We ran DFT-PBEsol on a 2D form of NbCrSe2S2 and found that its work function is 5.31 eV.
When TiC (Fm-3m) is measured, the work function is 3.7 eV ((110) face). We ran DFT (LDA) on the (110) B3 TiC surface (5.0 Å film) and found that its work function is 3.84 eV.
When a slab model of the (10-10) surface of zirconium nitride ZrN (about 11 Å thick, with As for the outermost N) is calculated with DFT-PBEsol, the work function is 4.88 eV.
When the (001) facet of tantalum niobium molybdenum carbide Ta2Nb2Mo2C3 (space group C2/m, #12) (7.0 Å film) is calculated with DFT-PBE, the work function is 4.69 eV.